| formula | symmetry | case | theory | result |
|---|---|---|---|---|
| Pb₃Hg₃SeTe₅ | Cm | - | DFT-PBEsol | average distance from the Hg site to its first coordination shell 3.010 Å |
| ScFeC₂ | Amm2 | at the lattice parameters of ErFeC₂ | DFT-PBEsol | VRH Poisson's ratio 0.297; polycrystalline longitudinal sound velocity 6.595 km/s; polycrystalline shear wave velocity 3.541 km/s; Debye temperature from elastic constants 520.0 K |
| CoPt₄Zn | P4/mmm | - | DFT-PBEsol | V/N 14.0 A^3/atom |
| C₅FeS₅ | C2/c | - | r2SCAN+rVV10 | lowest ω_opt(Γ) (< 0 if imaginary) 28.96 cm-1 |